First-principles data

r²SCAN+rVV10//rev-vdW-DF2 run on surface reaction CH2CHCHCH2_ads → CH2CHCHCH_ads + H_ads on single-crystal Ru(0001) (remark: not checked against measurements) finished: ΔE of reaction with adsorbates at infinite separation = -0.34 eV
r²SCAN+rVV10 run on bare Mo(110), reaction AlEt3 → AlEt2* + Et* (AlEt3 = triethylaluminium) at a full inhibitor layer of aniline (bound by aniline → C6H6N* + ½ H2; 2.6 per nm²), less one molecule per cell,, 1.54 nm² cell (remark: not checked against measurements) finished: adsorbed-product state energy with respect to the isolated reactants = -2.17 eV